ordered Sn0.2Ge0.1Si0.7 (#44) was studied in DFT (LDA), where its volume per atom equals 22 Å³ per atom.